Computed values

[HSE06] Mg3MnO4 (Pmmm), -1.6% biaxial strain in the (010) plane: magnetization M = 0.0 μB/atom
[r2SCAN] trigonal TaMo2Si2C5 (P3m1): volume = 12 Å³/atom
[r²SCAN+rVV10] tetragonal dichromium boride: density of states within about 0.2 eV of the Fermi energy = 0.741 states/eV per atom
[r2SCAN] orthorhombic Ir-Ni-Cd compound Ir3Ni3Cd2 (Pmmm): polycrystalline P-wave velocity = 4.380 km/s, isotropic aggregate VS = 2.096 km/s, Debye temperature (elastic) = 290.5 K
[HISS] tetragonal Sn2SeO5 (P-421c), on the lattice of Sn2SO5: calculated direct band gap = 4.460 eV
[HSE06] tetragonal Ta-W-Co compound TaW6Co (P4/mmm), on the lattice of TaW6Mo: calculated E_gap = 0.0 eV
[PBEsol] rhombohedral BaLaPSe (R3m): CBM effective mass = 0.34 mₑ
[LDA] trigonal PbMn2Cl6 (lead manganese chloride) (P-31m), +1% uniaxial strain along [0001]: magnetization M = 1.1 μB/atom
[PBEsol] rhombohedral Mo-Pd compound MoPd4 (R-3m): volume = 15 Å³/atom
[EAM (force field)] tetragonal Mo-Ag-Cu-Al compound Mo2Ag2CuAl3 (P4mm): stiffness matrix element C44 = 44.20 GPa, isotropic Poisson ratio (VRH) = 0.353
[r2SCAN] hexagonal Fe2GaC (iron gallium carbide) (P-6m2), -3% biaxial strain in the (10-10) plane, other dimensions held: density of states within about 0.4 eV of the Fermi energy = 0.445 states/eV per atom, maximum local spin moment = 1.522 Bohr magnetons, E_strain = 29.44 meV per atom, average in-plane normal stress (+ tensile, − compressive) = -16.20 GPa
[PBEsol+DMFT] CrPt5 (Pm): maximum dynamically screened moment of a d shell in the paramagnetic state = 3.327 Bohr magnetons, largest instantaneous d-shell moment m_inst = 3.613 Bohr magnetons